Simulation summary

compound, space group, case, theory, remark, result
"O/TiN(111) (1 ML in bulk-continuation N sites, 1/3 of the O present as OH)", -, "F atom (in C4HF5, which has no bond to the surface; bonded to C; F-C 1.34 Å) of reacted hexafluorobutadiene (split into C4HF5 (with H from the slab, with no bond to the surface) and HF (with H from the slab, with no bond to the surface)), coverage 1.08 per nm²", PBEsol ΔSCF on r2SCAN+rVV10 geometries, "not checked against measurements; an idealized termination; other products may be lower; a charge-transfer final state, so the main line may lie higher", "core-level F 1s binding-energy shift (relative to F bonded to C in gaseous C4F6, 1.35 Å from its heavy neighbour, after adding the adsorbate-free surface's work function) -2.91 eV"
the reaction cyclo[C(CHC)CH(O)CHCCHCH]* → cyclo[C(CHC)CH(O)CHCCCH]* + H* on Ru(10-11), -, -, optB88-vdW//rev-vdW-DF2, the same calculation in rev-vdW-DF2 missed its lab check, activation barrier from the adsorbed reactant 0.75 eV
reaction Rh(Me-amd)* → Rh(CH3NC(CH3)NCH2)* + H* on Al/Rh-terminated RhAl(110), -, "Me-amd: N,N'-dimethylacetamidinate", harmonic transition-state theory on rev-vdW-DF2, "this method missed its lab check on barriers; the barrier may be too low, as DFT didn't follow the whole path", "log10 of the forward rate constant in s⁻¹ (200 °C) 8.2; log10 of the forward rate constant in s⁻¹ (300 °C) 9.2; log10 of the forward rate constant in s⁻¹ (400 °C) 9.9; log10 of the backward rate constant in s⁻¹ (300 °C, per site at unit coverages) 6.0"
Si (silicon), -, "Fe interstitial, charge 0, spin 1, about Td symmetry, nucleus: Si with 4 Si at 2.36 Å, 5.94 Å from the atom with the most spin, mean of 12 alike", HSE06, -, net spin on the atom (in its Voronoi cell) 0.000 electrons
the gas-phase dissociative electron attachment e⁻ + SiH3(hmds) → SiH3 + hmds⁻, -, hmds: bis(trimethylsilyl)amido, PBE0-D3(BJ)//ωB97X-D3(BJ), not checked against measurements, thermochemical threshold energy at 0 K 1.95 eV
bond scission of adsorbed CH₂CNHCH that gives CH₂CNHC* and H* on rhodium (111), -, -, RPBE//rev-vdW-DF2, -, activation barrier from the adsorbed reactant 0.98 eV
5-layer stack of MoS2 in AbA CaC AbA BcB CaC stacking, -, "sites lettered from the bottom, anions in capitals", rev-vdW-DF2, not checked against measurements, spacing between the facing atomic planes of layers 1 and 2 (from the bottom) 3.020 Å; spacing between the facing atomic planes of layers 2 and 3 (from the bottom) 3.019 Å; spacing between the facing atomic planes of layers 3 and 4 (from the bottom) 3.017 Å; spacing between the facing atomic planes of layers 4 and 5 (from the bottom) 3.019 Å
180° domain wall on the (10-10) plane in wurtzite Ga₀.₇₅₀Y₀.₂₅₀N, -, "the zigzag inversion boundary IDB*, one random arrangement of 216 sites", HSE06 on r2SCAN+rVV10 geometries, not checked against measurements, "wall energy 151 mJ/m²; mean barrier for the wall to move one step, held flat 376 mJ/m²"
amorphous GaZnO_x (Ga/Zn = 1/5), -, "Zn atom (neighbours O at 1.95, 1.97, 1.98 and 2.10 Å; nearest metal Zn at 2.69 Å; 5.27 Å from the defect) at an O vacancy (charge +1; the missing O was bonded to 4 Zn; nearest metals Zn at 1.8 Å, Zn at 1.9 Å, Zn at 2.4 Å, Zn at 3.0 Å and Zn at 3.1 Å)", r2SCAN, not checked against measurements; a learned potential made the glass; the isotropic part lacks core polarization; this form is never the stable one in HSE06, isotropic ⁶⁷Zn hyperfine coupling 10.4 MHz; principal ⁶⁷Zn hyperfine value (smallest in size) 9.8 MHz; principal ⁶⁷Zn hyperfine value (middle in size) 10.1 MHz; principal ⁶⁷Zn hyperfine value (largest in size) 11.5 MHz
peroxo species hosting self-trapped holes (charge state +2) in reduced-density a-InGaZnO₄ (5.53 g/cm³), -, "on atoms within a few Å of an O site at the top of the valence band, originally bonded to Zn at 1.89 Å, Zn at 1.91 Å, In at 2.13 Å", HSE06, "a learned potential made the glass; not checked against measurements, and a related check on crystals missed; one site in one model", transition level below conduction band (+2/0) 1.79 eV; transition level above valence band (+2/0) 0.58 eV
amorphous-phase In₂O₃, -, "O atom (bonded to 3 In; 2.62 Å from the defect) at an O vacancy (charge +2; the missing O was bonded to 4 In; nearest metals In at 2.2 Å, In at 2.5 Å, In at 2.9 Å, In at 3.0 Å and In at 3.6 Å)", r2SCAN, such values missed their lab check; a learned potential made the glass, quadrupole coupling C_Q of ¹⁷O 5.95 MHz; field-gradient asymmetry η 0.56
orthorhombic tungsten monoboride, -, "(111) top surface, current along [10-1], single crystal with fully diffuse surfaces", r2SCAN + a Boltzmann size-effect model, not checked against measurements; its bulk resistivity comes from a calculation that missed its lab check, square-wire resistivity at 295 K (5 nm wide) 27.2 μΩ cm; square-wire resistivity at 295 K (10 nm wide) 20.3 μΩ cm; square-wire resistivity at 295 K (20 nm wide) 16.9 μΩ cm
O_ad on free-standing monolayer PdS₂ (pentagonal), -, -, HSE06, not checked against measurements, binding energy of the free neutral atom to the sheet (positive if bound) 3.54 eV
α-alumina, R-3c, "P atom occupying an O lattice site, charge +5, P relaxed off the site, like an interstitial beside a vacancy", r2SCAN, -, distance from P to O (the 2 nearest O among the neighbors of P and of its starting site) 1.54 Å; stretching force constant between P and O (the 2 nearest O among the neighbors of P and of its starting site) 35.3 eV/Å²; distance from P to Al (the 2 nearest Al among the neighbors of P and of its starting site) 2.89 Å; stretching force constant between P and Al (the 2 nearest Al among the neighbors of P and of its starting site) 3.5 eV/Å²; distance from P to Al (the 3rd to 4th nearest Al among the neighbors of P and of its starting site) 2.91 Å; stretching force constant between P and Al (the 3rd to 4th nearest Al among the neighbors of P and of its starting site) 1.9 eV/Å²
cubic Au₃Cd, Pm-3m, -, r2SCAN, -, lattice constant a 4.162 Å
amorphous In-Zn oxide (In:Zn = 1:1), -, "Zn atom (neighbours O at 1.84, 1.87 and 1.91 Å; nearest metal Zn at 3.02 Å; 3.52 Å from the defect) at interstitial H (charge +1; as a hydroxyl; nearest metals Zn at 2.3 Å, Zn at 2.5 Å, In at 2.6 Å, Zn at 2.9 Å and In at 2.9 Å)", r2SCAN, "not checked against measurements; a learned potential made the glass; without the cell's charged background, about 0.2 eV higher per unit of positive charge; with the core hole its sign may differ", initial-state Zn 1s binding-energy shift (relative to its element's mean in the defect-free film) 0.72 eV; initial-state Zn 1s binding-energy shift (relative to the same atom without the defect) 0.38 eV